DFT results

crystal; space group; theory; density of states within about 0.4 eV of the Fermi energy [states/eV per atom]
ZrMo3S8; P-6m2; rev-vdW-DF2; 0.146